{"formula": "La3SiN", "sg": "Pnma", "case": "wavelength: 1550, thickness: 10", "xc": "PBEsol, from the optical spectrum", "plasma frequency of the Drude term [eV]": 2.39}
{"formula": "tetragonal Mn2Fe5Al", "sg": "I4/mmm", "case": "wavelength: 633, thickness: 10", "xc": "r2SCAN, from the optical spectrum", "plasma frequency of the Drude term [eV]": 2.96}